Simulation summary

At the r2SCAN with HSE06 band edges level, a-ZrO2 with a TiW overlayer (remark: a learned potential made the glass; doubtful) shows a Schottky barrier to the valence band of 4.19 eV.

According to r2SCAN+rVV10, CuPd(110) on Ga2O3(010) (β-gallia type) (remark: this method failed a lab check: a work of adhesion's change between two substrates) has a work of separation of 1.93 J m⁻², a work of adhesion (limited to the metal's work of cohesion) of 1.93 J m⁻² and a Young's contact angle of 90.6 deg.

According to r2SCAN+rVV10, tetragonal ZrO2(001) on top of tetragonal Ba2HfS4(001) has a work of separation of 0.824 J m⁻², a minimum atom–atom distance between film and substrate of 2.71 angstrom and a dipole-induced potential shift at the interface of 1.80 eV.

According to r2SCAN+rVV10, bcc Mo(110) on top of δ-Ni2Si(001), lattice match 3 has a work of separation of 4.64 J m⁻², a minimum atom–atom distance between film and substrate of 2.41 angstrom and a contact potential difference (CPD) of 0.206 eV.

At the r2SCAN+rVV10 with HSE06 band edges level, trigonal Te(10-10) on tetragonal PbClF(001) shows a valence band offset Ev(Te) − Ev(PbClF) of 3.47 eV and a conduction band offset Ec(Te) − Ec(PbClF) of -0.401 eV.

According to DFT-r2SCAN, Li2Pd5P3 in C2/c has a modulus of rigidity of 37 GPa and a Young's modulus (Y) of 99 GPa.

According to a dielectric-dependent hybrid + SOC, the PbSnO3–SrxPb1−xHfO3 (x = 0.5) heterointerface grown on LaInO3(001) (remark: this method failed a lab check: barrier for electrons) has a conduction band offset Ec(Sr0.5Pb0.5HfO3) − Ec(PbSnO3) of 1.64 eV.

According to r2SCAN+rVV10 with HSE06 band edges, PbFCl-type LaSF(001) on cubic Si(100), lattice match 4 has a valence band offset Ev(LaSF) − Ev(Si) of -1.93 eV and a conduction band offset Ec(LaSF) − Ec(Si) of -0.692 eV.

According to r2SCAN+rVV10, cubic InSb(110) on top of orthorhombic Ag2O3(110) has a work of separation of 3.98 J m⁻², a minimum atom–atom distance between film and substrate of 1.89 angstrom and a dipole-induced potential shift at the interface of -1.87 eV.

At the r2SCAN+rVV10 with HSE06 band edges level, tetragonal NbP(101)/orthorhombic CaNb2O4(010) (remark: this method failed a lab check: a barrier's change between two metals on one substrate) shows a Schottky barrier to the conduction band of 2.06 eV and a Schottky barrier to the valence band of 0.0331 eV.

At the HSE06 + SOC level, the InAs–GaSb heterointerface grown on GaSb(110) shows a conduction band offset Ec(GaSb) − Ec(InAs) of 0.931 eV, a valence band offset Ev(InAs) − Ev(GaSb) of -0.591 eV, a calculated energy gap of InAs of 0.253 eV and a calculated energy gap of GaSb of 0.593 eV. In the lab, the interface of GaSb with InAs shows a valence band offset of 0.51 eV (in size, InAs grown on GaSb). In the lab, the interface of InAs with GaSb shows a conduction band offset of 0.88 eV (GaSb's edge is the higher, 300 K).

At the r2SCAN+rVV10 level, cubic CdTe(100) on top of cubic GeTe(100) shows a work of separation of 0.356 J m⁻², a minimum atom–atom distance between film and substrate of 3.01 angstrom and a dipole-induced potential shift at the interface of 0.355 eV.

At the r2SCAN+rVV10 level, BiMgNi2O6 in R3 shows a weight gain in the first step of magnesium uptake of 2.7 %.

According to r2SCAN+rVV10, Pm-3m RbHgF3(110) on F-43m GaSb(110) has a work of separation of 1.52 J m⁻², a minimum atom–atom distance between film and substrate of 1.83 angstrom and a dipole-induced potential shift at the interface of 1.70 eV.

According to HSE06 + SOC, ZnSe/ZnS0.625Te0.375 on ZnSe(001) has a conduction band offset Ec(ZnS0.625Te0.375) − Ec(ZnSe) of 0.138 eV, a valence band offset Ev(ZnSe) − Ev(ZnS0.625Te0.375) of -0.431 eV, a calculated energy gap of ZnSe of 2.32 eV and a calculated energy gap of ZnS0.625Te0.375 of 2.03 eV.

At the HSE06 with r2SCAN's spin-orbit shift level, WTeSe on PtSTe shows a calculated energy gap of PtSTe of 1.23 eV and a calculated energy gap of WTeSe of 1.49 eV.